Rb₂CaMgSb₂ (P4̄m2), neutral calcium monovacancy, calculated in a cell of 24 atoms by DFT (r2SCAN) → mean outward NN displacement Δr around the defect -0.098 Å, maximum atomic displacement in the host lattice 0.149 Å
Ag₂TeSe₄ (Pbam), phosphorus atom occupying a selenium lattice site (2-fold site), 1 out of 16 by hybrid DFT (HSE06) (remark: doubtful: the cells may differ in a second way, such as a distortion that only some of them made, so their differences needn't come from the stated change) → energy of substitution -0.2 eV
CaHf₄S₈ (R3̄m), tungsten atom occupying a hafnium lattice site (site 1 of 2), 1 out of 8 by DFT (LDA) (remark: doubtful: it includes the strain energy of another functional's geometry) → energy of substitution 3.4 eV
Heusler TiCo2Sn (Fm-3m), (110) surface, 8.5 Å film by DFT (PBEsol) → mean nearest-neighbor separation 2.445 Å, film thickness t from the outermost nuclear positions 6.865 Å, minimum nearest-neighbour distance 2.353 Å
Zr₂Ir₃In₂ (R3̄m), platinum atom occupying an iridium lattice site (11-fold site), doped with 16.7% platinum by r²SCAN+SOC → electronic DOS in a window of about ±0.4 eV centered on the Fermi energy 0.341 states/eV per atom
Ti₂PtCu (P4/mmm) by DFT (LDA) → electronic DOS in a window of about ±0.4 eV centered on the Fermi energy 1.122 states/eV per atom
TiMo₂S₃Se₃ (Cm), phosphorus atom occupying a sulfur lattice site (next to 1 Mo and 2 Ti), 1 out of 9 by rVV10 → electronic DOS in a window of about ±0.4 eV centered on the Fermi energy 0.398 states/eV per atom
HgZn₃STe₃ (P3m1), (112̄0) surface plane, film 6.4 angstroms in thickness by BEEF-vdW → valence band maximum below the vacuum level 5.6 eV